compound  symmetry  experiment  method  result
plutonium silicide PuSi2  Cmmm  PuSi2 (ThSi2 type, I41/amd): density 9.08 g/cm³ (from X-ray cell)  DFT (PBEsol)  density 9.385 g/cm³; mean distance to the nearest neighbour 2.523 Å; lattice constant a 4.061 Å; lattice constant b 6.887 Å; lattice constant c 3.800 Å; mean distance from the Si site to its 11 nearest neighbours 2.959 Å
cobalt iridium silicide Co2IrSi2  P3m1  -  DFT (PBEsol)  density 9.276 g/cm³; mean distance to the nearest neighbour 2.335 Å; lattice constant a 3.616 Å; lattice constant c 11.58 Å; mean distance from the Ir site to its first shell of neighbours 2.427 Å
thallium indium fluoride TlInF6  R-3  -  DFT (PBEsol)  density 5.752 g/cm³; mean distance to the nearest neighbour 2.094 Å; lattice constant a 5.396 Å; lattice constant c 14.88 Å; mean distance from the In site to its 6 nearest neighbours 2.083 Å
KBiSTe  Cm  -  hybrid DFT (HSE06)  density 5.038 g/cm³; mean distance to the nearest neighbour 2.873 Å; lattice constant a 15.86 Å; lattice constant b 8.787 Å; lattice constant c 9.410 Å; β of the conventional cell 124.9 °